SnYF7 (space group #14) by r²SCAN → electron effective mass for density of states calculations 0.83 mₑ, effective density of states at the conduction band edge at 300 K 1.9e+19 per cm³, energy separation to the next conduction band 0.59 eV, mh 37 mₑ, density of states effective mass of holes 20 mₑ, hole effective density of states (Nv) at 300 K 2.3e+21 per cm³